r2SCAN+rVV10 gives ordered MgSn0.5Si0.5As2 (No. 82) a magnetic moment of 0.00 μ_B/atom.
HSE06+D3 gives SrBi2Te4 (No. 166) an E_f of -0.72 eV/atom.
r²SCAN gives a (10-11) slab of Cu4InP10 (No. 160) (remark: on the CuP3 side of (10−11), nearest to P) a dissociation barrier of adsorbed H2 (r2SCAN) of 0.59 eV, a dissociative adsorption barrier of gas-phase H2 (r2SCAN) of 0.414 eV and a transition-state (TS) energy for H2 splitting at the r2SCAN level of 0.41 eV.
HSE predicts that rubidium scandium double tungstate (RbScW2O8) (No. 164) has a calculated lowest direct bandgap of 5.81 eV and a calculated band gap with SOC of 5.68 eV.
PET-MAD, in a cluster expansion on structures that the potential relaxed and DFT didn't gives LaCu4Al6 (No. 187) (pair: Al Cu) an order–disorder temperature TOD from a cluster expansion (CE) of ML-potential energies of 2050 K, an anti-site defect concentration at T = 1000 K (MLIP-trained CE) of 2.9 % and an ordering energy ΔE_ord (CE trained on ML potential energies) of 107 meV atom⁻¹.
RPBE gives Ta6CN2 (No. 162) a RPBE-calculated hydrogen adsorption energy ΔE_H* of -1.15 eV.
r²SCAN gives a (10-1) slab of NiIr3Ge4 (No. 6) (without spin polarization) a surface energy γ of 1.70 J/m2.
the study of adsorption in HSE06 (starting from r2SCAN's structures) gives the (001) surface of BaIr2Zn2 (I4/mmm) an E_ads(C) from HSE06 of 0.82 eV, an E_ads(O) from HSE06 of -0.60 eV and a HSE06 adsorption energy of C relative to that of O of 1.416 eV.
r²SCAN gives CaPd4Ge2 (No. 136) an incompressibility of 129 GPa.
r²SCAN predicts that a (11-3) slab of Sr2LaBiO6 (No. 14) has a surface energy γ of 0.91 J/m2.
HSE gives Mg2Te3O8 (No. 15) a calculated lowest direct bandgap of 4.96 eV, a calculated band gap with SOC of 4.90 eV, a volumetric mass density of 4.84 g/cm^3 and a decomposition energy ΔEd (compound minus competing phases) of -28 meV atom⁻¹.
r²SCAN gives hydrogen in an interstitial position in ErPdGa (No. 62) (remark: 4f moments left out) an Eb of one added H atom of 0.14 eV, a V(host + one H atom) − V(host) of 2.3 Å3 and a change in total magnetization of the cell upon insertion of one H atom of 0.00 μ_B.
r²SCAN predicts that Ti2V3C4 (C2/m) has an E_f of -0.74 eV/atom.
r²SCAN gives a (010) slab of Ho3Co4Ga4 (No. 71) (remark: perhaps lowered by a distortion) a surface energy γ of 1.29 J/m2.
r²SCAN gives ScTiO (No. 129) a maximum on-site magnetic moment of 0.60 μ_B, a magnetic polarization J of 0.00 T, an abs((N_↑ − N_↓)/(N_↑ + N_↓)) at EF of 0.00 % and an energy of the lowest non-ferromagnetic order relative to the ferromagnetic state of -34 meV per magnetic atom.
r2SCAN+rVV10 predicts that LuYO3 (No. 62) has an incompressibility of 165 GPa.
r2SCAN+rVV10 gives the (112) surface of HgGeSb2 (I-42d) a surface energy γ of 0.48 J/m2.
r²SCAN gives HfZr2N (No. 36) a volumetric mass density of 8.69 g/cm^3, a decomposition energy ΔEd (compound minus competing phases) of 16 meV atom⁻¹, a cohesion energy of 6.66 eV/atom and a density of states at the Fermi energy of 0.61 per eV per atom.
r²SCAN gives Ca3Sc4O9 (No. 146) a shear elastic modulus of 62 GPa and a Young's modulus (Y) of 162 GPa.
r²SCAN gives FeRh5Al4 (No. 123) a shear elastic modulus of 111 GPa and a Young's modulus (Y) of 285 GPa.
r2SCAN+rVV10 gives a (110) slab of Rb2CdSnTe4 (No. 121) an ionisation energy of 3.43 eV.
G₀W₀@r2SCAN (with r2SCAN's spin-orbit coupling added) predicts that LaIn3S6 (No. 11) has a calculated min. direct gap (G0W0, incl. SOC) of 2.10 eV and a calculated energy difference between the lowest direct and fundamental quasiparticle gaps (G₀W₀ including spin–orbit coupling) of 0.08 eV.
r2SCAN+rVV10 gives GaGe2Bi (I-42d) a volume per atom of 27.1 Å^3/atom.
r²SCAN predicts that MgB (No. 63) has an incompressibility of 90 GPa.